Calculated properties

a-SiO2 with CH3 bonded to surface Si at 4.1 groups/nm², reacted 3-hexyne (turned into C7H13 (with CH3 from the slab, on Si)), θ = 0.69 nm⁻² by r²SCAN on r²SCAN+rVV10 geometries (remark: one small patch, and a learned potential made the glass; other products may be lower) -> vacuum-level shift upon adsorption (vs. the adsorbate-free surface) -0.07 eV
am-InGaZnO4, O atom (bonded to 1 In and 2 Ga at 1.89 to 2.28 Å), quenched, defect-free, sample ID 5 by LAK on r²SCAN geometries (remark: such values missed their lab check; a learned potential made the glass) -> nuclear quadrupole coupling constant C_Q of ¹⁷O 3.35 MHz
monoclinic HfO2 in P21/c, #14, tellurium substitutional on oxygen, at the O site with 4 Hf neighbors (average distance 2.20 Å), spin moment 0 μB in the +4 charge state and 1 μB in the +3 charge state by HISS (remark: it has rearranged away from the named sites; one charge is never the lowest (negative U); an unsure charge correction; such values missed their lab check) -> energy released on relaxing charge state +4 from the equilibrium geometry of charge state +3 to its own 1.72 eV, Huang–Rhys factor S for relaxation in charge state +4 from the geometry of charge state +3 48, effective phonon energy ħΩ in charge state +4, along the +4/+3 configuration coordinate 32 meV, energy released on relaxing charge state +3 from the equilibrium geometry of charge state +4 to its own 1.55 eV, Huang–Rhys factor S for relaxation in charge state +3 from the geometry of charge state +4 52, effective phonon energy ħΩ in charge state +3, along the +4/+3 configuration coordinate 26 meV